Calculated properties

the tetragonal lanthanum platinum germanide LaPtGe3(100) surface (space group #107) (6.7 Å slab) was studied in r²SCAN, where its WF equals 4.0 eV.

Within DFT-LDA, the orthorhombic In5P2Sb3(010) surface (space group #71) (5.8 Å slab) is found to have a WF of 5.0 eV.

The (10-10) face of hexagonal CrIr5 intermetallic (space group #189) (12.2 Å slab) was studied in GGA-PBEsol, where its WF equals 5.1 eV.

Within rVV10, a sheet of TaGeTe4 (space group Cmc21) (1 layer) is found to have a WF of 4.6 eV.

Within BEEF-vdW, the (110) surface of LiZrPtGa (space group F-43m) (8.9 Å film) is found to have a WF of 3.3 eV.

The (111) surface of Sc2Ni6B (space group Fm-3m) (17.3 Å film) was studied in r²SCAN, where its WF equals 4.4 eV.

The (100) face of tetragonal ZrTiZnGa intermetallic (space group #119) (4.1 Å slab) was studied in GGA-PBEsol, where its WF equals 3.8 eV.

the hexagonal zirconium iridium phosphide ZrIrP(10-10) surface (space group #189) (5.5 Å slab) was studied in HSE, where its WF equals 3.6 eV.

Within HISS, the L12 TiIr3(311) surface (6.9 Å slab) is found to have a WF of 4.5 eV.

A (0001) film of Mg2CuAl (about 13 Å thick (on the ordered crystal's own axes), with Ca for the outermost Mg) was studied in HISS, where its WF equals 2.7 eV.

Within vdW-DF2, the monoclinic Zr8CN2(001) surface (space group #12) (4.9 Å slab) is found to have a WF of 3.3 eV.

Within HSE06+D3(BJ), a nanosheet of monoclinic tantalum nickel sulfide TaNi2S3 (space group #11) (1-layer) is found to have a WF of 5.7 eV.

A (11-20) surface slab of MgIr2Zn6 intermetallic (film thickness ca. 7 Å, Miller–Bravais indices {10-10} in the underlying hexagonal lattice) was studied in HSE, where its WF equals 4.0 eV.

Within GGA-PBEsol, the (10-10) face of hexagonal Fe2Si (diiron silicide) (space group #189) (16.7 Å slab) is found to have a WF of 4.9 eV.

Within GGA-PBEsol, the (010) face of orthorhombic HfRh6Al5 intermetallic (space group #65) (12.6 Å slab) is found to have a WF of 5.0 eV.

The (10-11) face of rhombohedral Pt2Ag3 intermetallic (space group #166) (7.2 Å slab) was studied in MS-PBEl, where its WF equals 4.6 eV.